Calculated properties

binary-encounter-Bethe (BEB) theory on G0W0 levels//ωB97X-D3(BJ) gives gaseous SnCl2Br (name: bromodichlorotin) (remark: not checked against measurements) a total electron-impact ionization cross section at 70 eV of 14.9 Å², a total electron-impact ionization cross section at 100 eV of 13.9 Å², a total electron-impact ionization cross section at 200 eV of 10.4 Å², a total electron-impact ionization cross section at 500 eV of 5.79 Å² and a total electron-impact ionization cross section at 1000 eV of 3.43 Å².
HSE predicts that In on Hf's site next to Sc on Hf's site in monoclinic HfO2 (P21/c) (charge -1, spin 1/2, about C1 symmetry, nucleus: Hf with 7 O at 2.02 to 2.28 Å, 4.63 Å from the atom with the most spin) (remark: a lower, rearranged state exists; the isotropic part lacks core polarization) has a principal ¹⁷⁷Hf hyperfine value (smallest in size) of 6.70 MHz, a principal ¹⁷⁷Hf hyperfine value (middle in size) of 6.79 MHz and a principal ¹⁷⁷Hf hyperfine value (largest in size) of 9.36 MHz.